r2SCAN ΔSCF on r2SCAN+rVV10 geometries run on bare monoclinic HfO2(001), surface O atom (bonded to 2 Hf; level with the adsorbate-free surface's top heavy atom) beside reacted Ta(NMe2)5 (split into C8H24N4Ta (on Hf and O) and C2H6N (on Hf)), coverage 0.95 per nm² (remark: its lab check passed, but had no case like this; the surface is metastable, as it has a lower form; includes a rearrangement of the slab; other products may be lower) finished: core-level O 1s binding energy (from the vacuum level of the adsorbate-free surface, calibrated to one measured line) = 534.91 eV, core-level O 1s binding-energy shift (relative to the substrate's own line) = -1.14 eV, initial-state part of the O 1s shift (relative to the substrate's own line) = -1.10 eV, final-state (screening) part of the O 1s shift (relative to the substrate's own line) = -0.04 eV